Formula  Symmetry  Method  Result
tetragonal La2AuZn3Al4  P-4m2  DFT (r2SCAN)  EFG tensor eigenvalue Vzz for Au -16.0 ×10²¹ V/m²; gold electric field gradient (EFG) asymmetry parameter 0.00
orthorhombic YPtAu2  Cmcm  DFT (r2SCAN)  EFG tensor eigenvalue Vzz for Pt 18.9 ×10²¹ V/m²; platinum electric field gradient (EFG) asymmetry parameter 0.05; EFG tensor eigenvalue Vzz for Au -10.1 ×10²¹ V/m²; gold electric field gradient (EFG) asymmetry parameter 0.69
tetragonal MgPtGa5  P4/mmm  DFT (r2SCAN)  EFG tensor eigenvalue Vzz for Pt 5.70 ×10²¹ V/m²; platinum electric field gradient (EFG) asymmetry parameter 0.00
tetragonal Nb2RhAu  P4/mmm  DFT (r2SCAN)  EFG tensor eigenvalue Vzz for Au -23.1 ×10²¹ V/m²; gold electric field gradient (EFG) asymmetry parameter 0.00; abs(CQ) for Au 306 MHz; maximum gold nuclear quadrupole resonance (NQR) frequency 153 MHz